We ran PBEsol on r2SCAN geometries on Ti diffusing by the vacancy mechanism in Nb (Im-3m) (occupying the Nb lattice site, associated with a missing Nb atom) (remark: not checked against measurements) and found that its migration barrier (in all three dimensions) is 0.59 eV, its top of the highest hop in which the guest moves (above the lowest guest-vacancy pair) is 0.49 eV and its solute-vacancy binding energy (positive if they attract) is 0.13 eV.
When diffusion of interstitial Cl in sinoite (Si2N2O) (path: the lowest for long-range travel along one line, charge -1) is calculated with r2SCAN (remark: not checked against measurements), the migration barrier is 0.61 eV, the migration volume (positive if pressure raises the barrier) is 2.2 Å³, the slope of the migration barrier with tensile biaxial strain in the (001) plane is -108 meV/% and the slope of the migration barrier with tensile strain under uniaxial stress along [100] is -22 meV/%.
When diffusion of interstitial Si in Zr (P63/mmc) is calculated with optB86b-vdW on r2SCAN geometries (remark: not checked against measurements; activation energies built on it missed their lab check), the migration barrier (within the (001) plane) is 0.48 eV and the migration barrier (in all three dimensions) is 0.71 eV.
When the Si vacancy on Si/Ti-terminated C49 TiSi2(001) (ideal cut) is calculated with PBEsol (remark: the same calculation in r2SCAN missed its lab check on pure metals' adatoms; this ideal face wouldn't be stable in equilibrium), the migration barrier (along [100]) is 1.03 eV, the activation energy of diffusion, formation plus migration (along [100], stoichiometric crystal at 300 °C) is 2.01 eV, the migration barrier counted from the lowest metastable state on its path (along [100]) is 0.78 eV, the migration barrier (across [100]) is 2.31 eV and the activation energy of diffusion, formation plus migration (across [100], stoichiometric crystal at 300 °C) is 3.29 eV.
When diffusion of interstitial Si in Nb2N (P-31m) is calculated with HSE06 on r2SCAN geometries (remark: not checked against measurements; a lower, disordered structure isn't counted; a hybrid on so coarse a k-mesh is unreliable in a metal), the migration barrier (within the (001) plane) is 2.62 eV.
We ran optB86b-vdW on r2SCAN geometries on Zn migration by the vacancy mechanism in TiN (Fm-3m) (on N's site, paired with a vacancy of N) (remark: not checked against measurements; activation energies built on it missed their lab check) and found that its migration barrier (in all three dimensions) is 2.77 eV and its top of the highest hop in which the guest moves (above the lowest guest-vacancy pair) is 2.13 eV.
When Zn migration by the interstitial mechanism in zinc-blende GaAs (F-43m) (path: the lowest for long-range travel, charge +2) is calculated with PBEsol, the migration barrier is 0.41 eV.
When Va_Cu-mediated Nb_Cu diffusion in Cu (Fm-3m) (path: the lowest for long-range travel) is calculated with r2SCAN, the migration barrier is 0.73 eV.